Calculated properties

NiAs-type PdTe
functional: r²SCAN
bandwidth of hyperbolic dispersion: 0.00 eV
CIELAB chroma: 13
lightness L*: 90
CIE a*: -6
CIE b*: 11
minimum ħω_p over polarizations: 5.18 eV